Calculated properties

1. amorphous InGaZnO4 of low density (5.53 g/cm³), In atom (bonded to 6 O; to 5 O without the defect; 2.68 Å from the defect) at interstitial H (charge +1; as a hydroxyl; nearest metals In at 2.6 Å, In at 2.6 Å, In at 2.7 Å, Ga at 2.8 Å and Ga at 2.8 Å): LAK on r2SCAN geometries (remark: such values missed their lab check, which had only other elements; a learned potential made the glass; includes a lasting rearrangement of the glass) quadrupole coupling C_Q of ¹¹⁵In -236 MHz